Simulation summary

According to DFT (r2SCAN), AgS2O7 (silver(II) disulfate) (No. 2) has an Ag-projected ⟨ωph⟩ of 133 1/cm, a S-projected ⟨ωph⟩ of 644 1/cm and an O-projected ⟨ωph⟩ of 500 1/cm.
At the r2SCAN with spin–orbit coupling level, GeSbS (No. 52) shows an intrinsic thermopower at 900 K of -626 uV/K.
At the DFT (r2SCAN) level, orthorhombic La2TiO5 (for T = 300 K) shows a median velocity of phonons carrying heat along the worst-conducting direction of 3.0 km s⁻¹ and a median lifetime of heat-carrying phonons along the direction of lowest thermal conductivity of 18 ps.
At the HSE06 with spin–orbit coupling level, electrons in BaSrYNbO6 (P-1) shows a maximum PF/τ at 300 K of 20 ×10¹⁰ W/(m K² s), a maximum PF/τ at 600 K of 53 ×10¹⁰ W/(m K² s) and a maximum PF/τ at 900 K of 82 ×10¹⁰ W/(m K² s).
At the DFT (r2SCAN) level, K2BaTa2O7 (I4/mmm) (at 600 K) shows a median velocity of phonons carrying heat along the worst-conducting direction of 2.3 km s⁻¹ and a median lifetime of heat-carrying phonons along the direction of lowest thermal conductivity of 68 ps.
According to r2SCAN+U, Mg2TaMoO6 (No. 146) has a one-dimensional rms displacement of Mg atoms at 0 K of 0.050 Å, a one-dimensional rms displacement of Ta atoms at 0 K of 0.027 Å, a one-dimensional rms displacement of Mo atoms at 0 K of 0.031 Å and a one-dimensional rms displacement of O atoms at 0 K of 0.053 Å.
According to HSE06 with spin–orbit coupling, electrons in antiperovskite Sr3SbN (Pm-3m) has a thermoelectric power at 600 K and a carrier density of 1e+18 cm⁻³ of -494 uV/K, a thermoelectric power at 600 K and a carrier density of 1e+19 cm⁻³ of -299 uV/K and a thermoelectric power at 600 K and a carrier density of 1e+20 cm⁻³ of -128 uV/K.
According to HSE06 with spin–orbit coupling, holes in Cs3Bi (Fm-3m) has a thermoelectric power at 300 K and a carrier density of 1e+18 cm⁻³ of 539 uV/K, a thermoelectric power at 300 K and a carrier density of 1e+19 cm⁻³ of 343 uV/K, a thermoelectric power at 300 K and a carrier density of 1e+20 cm⁻³ of 162 uV/K and a thermoelectric power at 300 K and a carrier density of 1e+21 cm⁻³ of 49 uV/K.
According to DFT (r2SCAN), MgTiIrGa (F-43m) has a max. phonon frequency of 355 1/cm, an average phonon frequency of 192 1/cm, a Debye temperature from the mean phonon frequency of 369 K, a largest frequency gap in the phonon band structure of 58 1/cm, a zero-point vibrational energy of 35.7 meV per atom and a gravimetric heat capacity at constant volume (298 K) of 0.274 kJ/(kg K).
At the DFT (r2SCAN) level, Ba8In8O19 (Cm) shows a maximum thickness-shear-mode (TSM) coupling coefficient k² of 2.1 %, a max. e31,f (clamped film) of 0.65 C/m² and a maximum energy harvesting figure of merit of 2.4 GPa.
According to DFT (r2SCAN), KAlMo2O8 (potassium aluminum molybdate) (No. 164) has a Frohlich constant for electrons of 7.26, a valence-band Fröhlich constant of 5.26, an Eb (hole polaron) of 370 meV and an average energy of the polar longitudinal-optic modes of 64 meV.
At the hybrid DFT (HSE06) level, negative charge carriers (e⁻) in ErAgSn (No. 186) shows a maximum PF/τ at 300 K of 1.6 ×10¹⁰ W/(m K² s), a maximum PF/τ at 600 K of 6.1 ×10¹⁰ W/(m K² s) and a maximum PF/τ at 900 K of 12 ×10¹⁰ W/(m K² s).
At the r2SCAN with spin–orbit coupling level, negative charge carriers (e⁻) in CuSbS3 (No. 148) (remark: The undoped crystal's own electrons and holes change the coefficient by 10 μV/K or more up to 10¹⁹ per cm³ at 600 K and up to 10²⁰ at 900 K, and the second set's often at heavier doping and lower temperature too. Those values hang on the gap, and on giving electrons and holes the same relaxation time. r2SCAN usually makes a gap too narrow. HSE06 gives these bands a gap of 0.86 eV) shows a thermoelectric power at 600 K and a carrier density of 1e+18 cm⁻³ of -167 uV/K, a thermoelectric power at 600 K and a carrier density of 1e+19 cm⁻³ of -251 uV/K, a thermoelectric power at 600 K and a carrier density of 1e+20 cm⁻³ of -143 uV/K and a thermoelectric power at 600 K and a carrier density of 1e+21 cm⁻³ of -42 uV/K.
According to r2SCAN+U, SrCoAsO6 (P312) (remark: without LO-TO splitting) has a top zone-centre optical mode of 718 1/cm.
According to DFT (r2SCAN), SrBOF3 (No. 14) (for T = 600 K) has a median velocity of phonons carrying heat along the worst-conducting direction of 1.8 km s⁻¹ and a median lifetime of heat-carrying phonons along the direction of lowest thermal conductivity of 1.1 ps.
At the r2SCAN with spin–orbit coupling level, LiBiPd2O4 (No. 129) (remark: The undoped crystal's own electrons and holes change the coefficient by 10 μV/K or more up to 10¹⁸ per cm³ at 600 K and up to 10¹⁹ at 900 K, and the second set's often at heavier doping and lower temperature too. Those values, of which some even have their sign reversed, hang on the gap, and on giving electrons and holes the same relaxation time. r2SCAN usually makes a gap too narrow. HSE06 gives these bands a gap of 1.66 eV) shows a Seebeck coefficient along a at zero doping and T = 300 K of -468 uV/K, a Seebeck coefficient along a at zero doping and T = 600 K of -274 uV/K, a Seebeck coefficient along a at zero doping and T = 900 K of -211 uV/K, a Seebeck tensor component Scc at 300 K without doping of -68 uV/K, a Seebeck tensor component Scc at 600 K without doping of -56 uV/K and a Seebeck tensor component Scc at 900 K without doping of -74 uV/K.
According to DFT (r2SCAN), 51R-SiC (R3m) (remark: signs depend on the cell's orientation) has a piezoelectric coefficient e15 of 0.01 C/m², a piezoelectric coefficient e22 of 0.00 C/m², a piezoelectric coefficient e31 of -0.03 C/m² and a piezoelectric coefficient e33 of 0.11 C/m².
At the HSE06 with spin–orbit coupling level, negative charge carriers (e⁻) in chalcopyrite BeGeAs2 shows a thermoelectric power at 600 K and a carrier density of 1e+18 cm⁻³ of -529 uV/K, a thermoelectric power at 600 K and a carrier density of 1e+19 cm⁻³ of -334 uV/K, a thermoelectric power at 600 K and a carrier density of 1e+20 cm⁻³ of -165 uV/K and a thermoelectric power at 600 K and a carrier density of 1e+21 cm⁻³ of -89 uV/K.
According to r2SCAN with spin–orbit coupling, p-type conduction in VOF3 (vanadium(V) oxyfluoride) (No. 14) (remark: The holes are so heavy that they may hop rather than move in bands, which the calculation assumes) has a thermoelectric power at 300 K and a carrier density of 1e+18 cm⁻³ of 811 uV/K, a thermoelectric power at 300 K and a carrier density of 1e+19 cm⁻³ of 613 uV/K, a thermoelectric power at 300 K and a carrier density of 1e+20 cm⁻³ of 415 uV/K and a thermoelectric power at 300 K and a carrier density of 1e+21 cm⁻³ of 216 uV/K.
According to r2SCAN with spin–orbit coupling, p-type conduction in Ni3Ga7 (No. 229) (remark: The undoped crystal's own electrons and holes change the coefficient by 10 μV/K or more up to 10²¹ per cm³ at 300 K, up to 10²¹ at 600 K and up to 10²¹ at 900 K, and the second set's often at heavier doping and lower temperature too. Those values, of which some even have their sign reversed, hang on the overlap, and on giving electrons and holes the same relaxation time. HSE06 gives these bands no gap) has a thermoelectric power at 900 K and a carrier density of 1e+18 cm⁻³ of -10 uV/K, a thermoelectric power at 900 K and a carrier density of 1e+19 cm⁻³ of -10 uV/K, a thermoelectric power at 900 K and a carrier density of 1e+20 cm⁻³ of -11 uV/K and a thermoelectric power at 900 K and a carrier density of 1e+21 cm⁻³ of -13 uV/K.
At the r2SCAN with spin–orbit coupling level, negative charge carriers (e⁻) in KCuHfS3 (No. 63) (remark: The undoped crystal's own electrons and holes change the coefficient by 10 μV/K or more up to 10¹⁸ per cm³ at 900 K, and the second set's often at heavier doping and lower temperature too. Those values hang on the gap, and on giving electrons and holes the same relaxation time. r2SCAN usually makes a gap too narrow. HSE06 gives these bands a gap of 1.64 eV) shows a thermoelectric power at 600 K and a carrier density of 1e+18 cm⁻³ of -686 uV/K, a thermoelectric power at 600 K and a carrier density of 1e+19 cm⁻³ of -488 uV/K, a thermoelectric power at 600 K and a carrier density of 1e+20 cm⁻³ of -291 uV/K and a thermoelectric power at 600 K and a carrier density of 1e+21 cm⁻³ of -101 uV/K.
According to DFT (r2SCAN), Ba3MgSi2O8 (No. 147) has a one-dimensional rms displacement of Ba atoms at 298 K of 0.092 Å, a one-dimensional rms displacement of Mg atoms at 298 K of 0.079 Å, a one-dimensional rms displacement of Si atoms at 298 K of 0.068 Å and a one-dimensional rms displacement of O atoms at 298 K of 0.112 Å.
At the HSE06 with spin–orbit coupling level, p-type conduction in double perovskite lanthanum zinc titanate shows a maximum PF/τ at 300 K of 15 ×10¹⁰ W/(m K² s), a maximum PF/τ at 600 K of 37 ×10¹⁰ W/(m K² s) and a maximum PF/τ at 900 K of 47 ×10¹⁰ W/(m K² s).
At the DFT (r2SCAN) level, RbC3O3 (rubidium rhodizonate) (No. 12) shows a Rb-projected ⟨ωph⟩ of 74 1/cm, a C-projected ⟨ωph⟩ of 903 1/cm and an O-projected ⟨ωph⟩ of 470 1/cm.